First-principles data

cleavage of nitrogen from surface-bound HCN, with CH and N both staying adsorbed, on NbSi<sub>2</sub>(10-12) terminated by silicon
functional: optB88-vdW//rev-vdW-DF2
remark: the same calculation in rev-vdW-DF2 missed its lab check; the barrier may be far too high, as the path may not begin at the reactant's lowest pose
activation energy from the adsorbed reactant: 0.93 eV
transition-state energy relative to the gas-phase reactant: -1.19 eV

InGaZnO<sub>4</sub> (amorphous), O atom (bonded to 2 In and 1 Ga; 3.35 Å from the defect) at an O vacancy (charge +2; the missing O was bonded to 2 In and 1 Zn; nearest metals In at 1.9 Å, In at 2.3 Å, Zn at 2.4 Å, Ga at 3.4 Å and Ga at 3.5 Å)
functional: r²SCAN
remark: not checked against measurements; a learned potential made the glass; includes a lasting rearrangement of the glass; without the cell's charged background, about 0.2 eV higher per unit of positive charge; with the core hole its sign may differ
O 1s BE shift (initial state only) vs. mean O BE of the defect-free film: 0.03 eV
change in the atom's initial-state O 1s binding energy on introducing the defect: -0.04 eV